Task: estimate the rev-vdW-DF2 result for an adlayer of NH on Al-terminated NiAl(100) (1.0 nm² cell) (remark: not checked against measurements; the surface itself rearranges; lies above a mixture of thinner and denser layers in rev-vdW-DF2).
Answer: mean formation energy per adsorbate at 4.0 per nm², against NH$_{3}$(g) and H$_{2}$(g) -1.27 eV

Q: What does optB88-vdW//rev-vdW-DF2 give for CH$_{3}$O adlayer on the Cu(111) surface (simulation cell of 0.9 nm² in the surface plane) (remark: a forced packing, past saturation)?
A: The adlayer energy of formation normalized per adsorbate, 12.2 adsorbates per nm², reference gases CH$_{4}$, H$_{2}$O and H$_{2}$ is 1.75 eV.

Task: estimate the RPBE//rev-vdW-DF2 result for the Ru(10$\bar{1}$1) surface with an ethylcyclopentadienyl adlayer (simulation cell of 1.59 nm² in the surface plane) (remark: not checked against measurements).
Answer: mean formation energy per adsorbate at 0.6 per nm², against CH$_{4}$(g) and H$_{2}$(g) 6.93 eV, mean formation energy per adsorbate at 1.3 per nm², against CH$_{4}$(g) and H$_{2}$(g) 7.05 eV, mean formation energy per adsorbate at 1.9 per nm², against CH$_{4}$(g) and H$_{2}$(g) 7.21 eV, mean formation energy per adsorbate at 2.5 per nm², against CH$_{4}$(g) and H$_{2}$(g) 7.22 eV, mean formation energy per adsorbate at 3.2 per nm², against CH$_{4}$(g) and H$_{2}$(g) 7.89 eV and mean formation energy per adsorbate at 3.8 per nm², against CH$_{4}$(g) and H$_{2}$(g) 8.20 eV

Task: estimate the rev-vdW-DF2 result for cyclopentadienyl adsorbates on molybdenum (111) (simulation cell of 1.55 nm² in the surface plane) (remark: not checked against measurements).
Answer: mean formation energy per adsorbate at 0.6 per nm², against CH$_{4}$(g) and H$_{2}$(g) 3.60 eV, mean formation energy per adsorbate at 1.3 per nm², against CH$_{4}$(g) and H$_{2}$(g) 3.79 eV, mean formation energy per adsorbate at 1.9 per nm², against CH$_{4}$(g) and H$_{2}$(g) 3.87 eV, mean formation energy per adsorbate at 2.6 per nm², against CH$_{4}$(g) and H$_{2}$(g) 4.02 eV, mean formation energy per adsorbate at 3.9 per nm², against CH$_{4}$(g) and H$_{2}$(g) 4.40 eV and mean formation energy per adsorbate at 4.5 per nm², against CH$_{4}$(g) and H$_{2}$(g) 4.69 eV

Q: What does rev-vdW-DF2 give for adsorbed layer of F atoms on Ir(111) (simulation cell of 1.03 nm² in the surface plane)?
A: The ΔE$_{f}$ per adsorbate at 13.6 nm^-2 vs. F$_{2}$(g), mean is -2.41 eV, the ΔE$_{f}$ per adsorbate at 15.5 nm^-2 vs. F$_{2}$(g), mean is -2.41 eV and the ΔE$_{f}$ per adsorbate at 17.4 nm^-2 vs. F$_{2}$(g), mean is -2.04 eV.

Q: What does RPBE//rev-vdW-DF2 give for N adlayer on the mixed Co/Si-terminated CoSi(100) surface (simulation cell of 1.17 nm² in the surface plane) (remark: not checked against measurements; the surface itself rearranges; at best metastable in rev-vdW-DF2; lies above a mixture of thinner and denser layers in rev-vdW-DF2; may be far too high, as forms that rebuild the surface were set aside)?
A: The ΔE$_{f}$ per adsorbate at 10.2 nm^-2 vs. N$_{2}$(g), mean is 0.61 eV and the ΔE$_{f}$ per adsorbate at 11.9 nm^-2 vs. N$_{2}$(g), mean is 0.62 eV.

Q: What does rev-vdW-DF2 give for the CN* adlayer on Sc–Si-terminated ScSi(010) (axis lengths c < a < b) (simulation cell of 1.16 nm² in the surface plane) (remark: not checked against measurements)?
A: The adlayer energy of formation normalized per adsorbate, 0.9 adsorbates per nm², reference gases CH$_{4}$, NH$_{3}$ and H$_{2}$ is 1.22 eV, the adlayer energy of formation normalized per adsorbate, 3.4 adsorbates per nm², reference gases CH$_{4}$, NH$_{3}$ and H$_{2}$ is 1.30 eV, the adlayer energy of formation normalized per adsorbate, 4.3 adsorbates per nm², reference gases CH$_{4}$, NH$_{3}$ and H$_{2}$ is 1.42 eV, the adlayer energy of formation normalized per adsorbate, 5.2 adsorbates per nm², reference gases CH$_{4}$, NH$_{3}$ and H$_{2}$ is 1.55 eV and the adlayer energy of formation normalized per adsorbate, 6.9 adsorbates per nm², reference gases CH$_{4}$, NH$_{3}$ and H$_{2}$ is 1.88 eV.

Q: What does rev-vdW-DF2 give for CN adlayer on the Si-terminated WSi$_{2}$(112) surface (tetragonal phase) (simulation cell of 1.24 nm² in the surface plane) (remark: not checked against measurements; the surface itself rearranges; may be far too high, as forms that rebuild the surface were set aside)?
A: The adlayer energy of formation normalized per adsorbate, 11.3 adsorbates per nm², reference gases CH$_{4}$, NH$_{3}$ and H$_{2}$ is 2.72 eV and the adlayer energy of formation normalized per adsorbate, 12.9 adsorbates per nm², reference gases CH$_{4}$, NH$_{3}$ and H$_{2}$ is 2.74 eV.

Q: What does RPBE//rev-vdW-DF2 give for the (100) facet of δ-Ni$_{2}$Si (b < a < c setting), Ni-terminated, with adsorbed SiH (simulation cell of 1.05 nm² in the surface plane) (remark: not checked against measurements; the surface itself rearranges)?
A: The mean formation energy per adsorbate at 13.4 per nm², against SiH$_{4}$(g) and H$_{2}$(g) is -0.22 eV and the mean formation energy per adsorbate at 15.3 per nm², against SiH$_{4}$(g) and H$_{2}$(g) is 0.01 eV.

Task: estimate the optB88-vdW//rev-vdW-DF2 result for adsorbed CHC on the Al-terminated (001) surface of θ-CuAl$_{2}$ (simulation cell of 1.46 nm² in the surface plane) (remark: not checked against measurements; the surface itself rearranges; the thin slab's top layer has slid).
Answer: mean formation energy per adsorbate at 5.5 per nm², against CH$_{4}$(g) and H$_{2}$(g) 3.17 eV

Q: What does rev-vdW-DF2 give for Si-terminated hexagonal MoSi$_{2}$(10$\bar{1}$1) covered with atomic molybdenum (simulation cell of 1.07 nm² in the surface plane) (remark: not checked against measurements; the surface itself rearranges; lies above a mixture of thinner and denser layers in rev-vdW-DF2; may be far too high, as forms that rebuild the surface were set aside)?
A: The mean formation energy per adsorbate at 7.5 per nm², against Mo(s) is 0.81 eV and the mean formation energy per adsorbate at 9.4 per nm², against Mo(s) is 0.74 eV.

Task: estimate the RPBE//rev-vdW-DF2 result for an atomic O adlayer on the Si/Ti-terminated C54-TiSi$_{2}$(131) surface (a < b < c) (simulation cell of 1.11 nm² in the surface plane) (remark: not checked against measurements).
Answer: ΔE$_{f}$ per adsorbate at 0.9 nm^-2 vs. O$_{2}$(g), mean -3.85 eV, ΔE$_{f}$ per adsorbate at 2.7 nm^-2 vs. O$_{2}$(g), mean -3.80 eV and ΔE$_{f}$ per adsorbate at 5.4 nm^-2 vs. O$_{2}$(g), mean -3.61 eV

Q: What does r2SCAN+rVV10//rev-vdW-DF2 give for an adlayer of OH on Si-terminated MnP-type RhSi(011) (axes b < a < c) (1.58 nm² cell) (remark: not checked against measurements)?
A: The mean formation energy per adsorbate at 0.6 per nm², against H$_{2}$O(g) and H$_{2}$(g) is -1.35 eV, the mean formation energy per adsorbate at 2.5 per nm², against H$_{2}$O(g) and H$_{2}$(g) is -1.34 eV and the mean formation energy per adsorbate at 5.1 per nm², against H$_{2}$O(g) and H$_{2}$(g) is -1.34 eV.

Task: estimate the optB88-vdW//rev-vdW-DF2 result for CN-covered Si-terminated Mo$_{5}$Si$_{3}$(110) (simulation cell of 1.01 nm² in the surface plane) (remark: not checked against measurements; the surface itself rearranges; at best metastable in rev-vdW-DF2; lies above a mixture of thinner and denser layers in rev-vdW-DF2).
Answer: adlayer energy of formation normalized per adsorbate, 11.9 adsorbates per nm², reference gases CH$_{4}$, NH$_{3}$ and H$_{2}$ 2.85 eV

Task: estimate the r2SCAN+rVV10//rev-vdW-DF2 result for CHC adsorbed on Al-terminated γ-TiAl(110) (simulation cell of 1.37 nm² in the surface plane) (remark: not checked against measurements; the surface itself rearranges; the slab's lower magnetic state isn't used).
Answer: mean formation energy per adsorbate at 8.8 per nm², against CH$_{4}$(g) and H$_{2}$(g) 3.14 eV

Q: What does optB88-vdW//rev-vdW-DF2 give for OH* on Si-terminated IrSi(011) (axis setting b < a < c) (simulation cell of 1.57 nm² in the surface plane) (remark: not checked against measurements; the surface itself rearranges)?
A: The mean formation energy per adsorbate at 10.2 per nm², against H$_{2}$O(g) and H$_{2}$(g) is -0.81 eV.

Task: estimate the rev-vdW-DF2 result for cobalt adlayer on CoSi$_{2}$(110) with mixed Co/Si termination (simulation cell of 1.21 nm² in the surface plane) (remark: not checked against measurements).
Answer: mean formation energy per adsorbate at 0.8 per nm², against Co(s) -1.18 eV, mean formation energy per adsorbate at 2.5 per nm², against Co(s) -1.21 eV, mean formation energy per adsorbate at 4.9 per nm², against Co(s) -1.06 eV and mean formation energy per adsorbate at 23.9 per nm², against Co(s) 0.19 eV

Q: What does RPBE//rev-vdW-DF2 give for an adlayer of atomic N on N-terminated ε-TaN(10-11) (simulation cell of 1.12 nm² in the surface plane) (remark: not checked against measurements; the surface itself rearranges; lies above a mixture of thinner and denser layers in rev-vdW-DF2)?
A: The ΔE$_{f}$ per adsorbate at 8.0 nm^-2 vs. N$_{2}$(g), mean is 0.20 eV and the ΔE$_{f}$ per adsorbate at 8.9 nm^-2 vs. N$_{2}$(g), mean is 0.33 eV.

Q: What does RPBE//rev-vdW-DF2 give for an adlayer of CoCp on Al/Co-terminated CoAl(110) (simulation cell of 0.91 nm² in the surface plane) (remark: not checked against measurements; may include the slab's own magnetism; the program warned about an electronic state)?
A: The ΔE$_{f}$ per adsorbate at 2.2 nm^-2 vs. Co(s), CH$_{4}$(g), H$_{2}$(g), mean is 6.16 eV.

Q: What does optB88-vdW//rev-vdW-DF2 give for a MeCp* layer on Pt(111) (simulation cell of 1.69 nm² in the surface plane) (remark: not checked against measurements)?
A: The mean formation energy per adsorbate at 0.6 per nm², against CH$_{4}$(g) and H$_{2}$(g) is 4.38 eV, the mean formation energy per adsorbate at 1.2 per nm², against CH$_{4}$(g) and H$_{2}$(g) is 4.54 eV, the mean formation energy per adsorbate at 1.8 per nm², against CH$_{4}$(g) and H$_{2}$(g) is 4.58 eV, the mean formation energy per adsorbate at 2.4 per nm², against CH$_{4}$(g) and H$_{2}$(g) is 4.69 eV, the mean formation energy per adsorbate at 3.0 per nm², against CH$_{4}$(g) and H$_{2}$(g) is 5.19 eV and the mean formation energy per adsorbate at 4.1 per nm², against CH$_{4}$(g) and H$_{2}$(g) is 5.77 eV.

Q: What does r2SCAN+rVV10//rev-vdW-DF2 give for H/PtSi(011), Si-terminated, axes b < a < c (simulation cell of 1.58 nm² in the surface plane) (remark: not checked against measurements; the surface itself rearranges)?
A: The ΔE$_{f}$ per adsorbate at 15.2 nm^-2 vs. H$_{2}$(g), mean is -0.16 eV, the ΔE$_{f}$ per adsorbate at 17.7 nm^-2 vs. H$_{2}$(g), mean is -0.06 eV, the ΔE$_{f}$ per adsorbate at 20.3 nm^-2 vs. H$_{2}$(g), mean is 0.02 eV and the ΔE$_{f}$ per adsorbate at 23.4 nm^-2 vs. H$_{2}$(g), mean is 0.14 eV.

Task: estimate the optB88-vdW//rev-vdW-DF2 result for a cyclopentadienyl (Cp) adlayer on Hf/N-terminated HfN(100) (simulation cell of 1.54 nm² in the surface plane) (remark: not checked against measurements; the program warned about an electronic state).
Answer: mean formation energy per adsorbate at 3.2 per nm², against CH$_{4}$(g) and H$_{2}$(g) 4.12 eV, mean formation energy per adsorbate at 3.9 per nm², against CH$_{4}$(g) and H$_{2}$(g) 4.41 eV and mean formation energy per adsorbate at 4.5 per nm², against CH$_{4}$(g) and H$_{2}$(g) 4.60 eV

Q: What does rev-vdW-DF2 give for Cl adlayer on the Si-terminated NbSi$_{2}$(10$\bar{1}$2) surface (simulation cell of 1.53 nm² in the surface plane) (remark: not checked against measurements; the surface itself rearranges; at best metastable in rev-vdW-DF2; may be far too high, as forms that rebuild the surface were set aside)?
A: The ΔE$_{f}$ per adsorbate at 13.0 nm^-2 vs. Cl$_{2}$(g), mean is -1.39 eV.

Q: What does r2SCAN+rVV10//rev-vdW-DF2 give for the NH$_{2}$ overlayer on NiSi(010) (mixed Ni/Si termination, b < a < c) (simulation cell of 1.16 nm² in the surface plane) (remark: not checked against measurements; the surface itself rearranges; at best metastable in rev-vdW-DF2; lies above a mixture of thinner and denser layers in rev-vdW-DF2)?
A: The mean formation energy per adsorbate at 10.4 per nm², against NH$_{3}$(g) and H$_{2}$(g) is -0.55 eV.